When N_C at a single Shockley stacking fault (1SSF) of type (3,1) on (0001) in carborundum in P6₃mc, hexagonal (4H polytype, Zhdanov symbol read towards the Si-terminated face, charge state q = +1) is calculated with HSE06 on r2SCAN geometries (VASP) (remark: not checked against measurements; uncertain by about 0.005 eV from the potential step across the fault), the segregation energy (on the site nearest the fault plane, negative if bound, from the bulk's hexagonal site, from the side of the polar fault on which the guest's energy is lower) is 0.117 eV and the segregation energy (on the lowest site near the fault, negative if bound, from the bulk's hexagonal site, from the side of the polar fault on which the guest's energy is lower) is 0.002 eV.
We ran RPBE on r2SCAN geometries on zinc on the ruthenium sublattice at the γus configuration for (101̄0) slip by 1/3[1̄21̄0] in elemental ruthenium in P6₃/mmc, hexagonal (remark: not checked against measurements) and found that its segregation energy at the site closest to the fault plane (negative = bound) is -0.369 eV and its ΔE_seg (most favorable site near the fault, negative = segregation favored) is -0.501 eV.
When substitutional Ge on the Ga site at the (111) intrinsic stacking fault in gallium monophosphide in F4̄3m, cubic (net charge +1 e) is calculated with HSE06 on r2SCAN geometries (VASP) (remark: not checked against measurements; uncertain by about 0.005 eV from the potential step across the fault), the dopant segregation energy at the site closest to the fault plane, taken from the side of the polar fault with the lower dopant energy, negative values meaning segregation is favored is 0.002 eV and the dopant segregation energy at the most favorable site near the fault, taken from the side of the polar fault with the lower dopant energy, negative values meaning segregation is favored is -0.005 eV.
When Bi_N at the (101̄0) IDB* inversion domain boundary in gallium mononitride in P6₃mc, hexagonal (net charge 0 e) is calculated with r2SCAN (remark: not checked against measurements), the segregation energy at the site closest to the fault plane (negative = bound) is 0.135 eV and the ΔE_seg (most favorable site near the fault, negative = segregation favored) is -0.052 eV.
We ran HSE06 on r2SCAN geometries (VASP) on P_As at the (111) CTB in gallium monoarsenide in F4̄3m, cubic (rotation-type twin, total supercell charge 0) (remark: not checked against measurements) and found that its segregation energy at the site closest to the fault plane (negative = bound) is 0.006 eV and its ΔE_seg (most favorable site near the fault, negative = segregation favored) is 0.000 eV.
We ran RPBE on rescaled r2SCAN geometries (VASP) on substitutional Pt on the Au site at the (111) intrinsic stacking fault in gold in Fm3̄m, cubic (remark: not checked against measurements) and found that its segregation energy at the site closest to the fault plane (negative = bound) is 0.050 eV and its ΔE_seg (most favorable site near the fault, negative = segregation favored) is 0.003 eV.
We ran RPBE on rescaled rev-vdW-DF2 geometries on Cl occupying a single Si vacancy 3.1 Å below the δ-Ni₂Si(100) surface with Ni termination (unit cell with b < a < c) (remark: the same calculation in rev-vdW-DF2 missed its lab check on pure metals; reference state: metastable, as a structure with a displaced host atom lies lower) and found that its segregation energy ΔE_seg referenced to a like site 3.5 Å beneath the surface (negative values favour this site) is 0.19 eV.
We ran HSE06 on r2SCAN geometries on substitutional Mn on the Zn site at the (111) intrinsic stacking fault in zinc monosulfide in F4̄3m, cubic (net charge 0 e) (remark: not checked against measurements) and found that its segregation energy at the site closest to the fault plane (negative = bound) is -0.016 eV.
We ran r2SCAN on cadmium on the molybdenum sublattice at the γus configuration for (110) slip by 1/2[11̄1] in molybdenum in Im3̄m, cubic (remark: not checked against measurements) and found that its segregation energy at the site closest to the fault plane (negative = bound) is -0.760 eV and its change in fault energy per 1% of sites, estimated for a dilute random solid solution is -32.2 mJ/m².
When substitutional Al on the Si site at a stacking fault on the (110) plane in tungsten silicide in I4/mmm, tetragonal (one half-crystal displaced by 1/4[11̄1] relative to the other) is calculated with PBEsol on r2SCAN geometries (remark: not checked against measurements), the segregation energy at the site closest to the fault plane (negative = bound) is -0.171 eV.
When As on Pt's site at the intrinsic stacking fault on (111) in Pt in Fm-3m is calculated with RPBE on r2SCAN geometries (remark: not checked against measurements; a lower structure may be missing; may be too low, as whole planes slid), the segregation energy at the site closest to the fault plane (negative = bound) is -0.585 eV.
When Ca on Al's site at the I1 stacking fault on (0001) in AlN in P63mc (charge -1) is calculated with r2SCAN (remark: not checked against measurements), the dopant segregation energy at the site closest to the fault plane, taken from the side of the polar fault with the lower dopant energy, negative values meaning segregation is favored is 0.137 eV and the dopant segregation energy at the most favorable site near the fault, taken from the side of the polar fault with the lower dopant energy, negative values meaning segregation is favored is 0.008 eV.
We ran RPBE on r2SCAN geometries on substitutional La on the Rh site at the (111) intrinsic stacking fault in elemental rhodium in Fm3̄m, cubic (remark: not checked against measurements) and found that its segregation energy at the site closest to the fault plane (negative = bound) is -0.214 eV.
When Mg_Ru at the unstable stacking fault (USF) of the [001](110) slip system in ruthenium monoaluminide in Pm3̄m, cubic is calculated with PBEsol on r2SCAN geometries (remark: not checked against measurements; the straight path's top, though a path that relaxes sideways is lower), the segregation energy at the site closest to the fault plane (negative = bound) is -0.421 eV.
When Ga in place of one Co atom 0.1 Å below the Co/Si-terminated CoSi(100) surface is calculated with RPBE on rescaled rev-vdW-DF2 geometries (remark: the same calculation in rev-vdW-DF2 missed its lab check on pure metals), the segregation energy ΔE_seg referenced to a like site 4.3 Å beneath the surface (negative values favour this site) is -2.08 eV.
When S on Cu's site at the extrinsic stacking fault on (111) in Cu in Fm-3m is calculated with PBEsol on r2SCAN geometries (remark: not checked against measurements), the segregation energy at the site closest to the fault plane (negative = bound) is -0.160 eV.